At the r2SCAN on HSE06 geometries level, the Fe-As pair (FeGa–AsN) in GaN (charge -1, spin 2, about C1 symmetry, nucleus: Ga with 4 N at 1.91 to 1.96 Å, 3.15 Å from the atom with the most spin, mean of 2 alike) shows a ⁶⁹Ga quadrupole coupling constant of -12.5 MHz and a local spin population from Voronoi analysis of 0.009 electrons.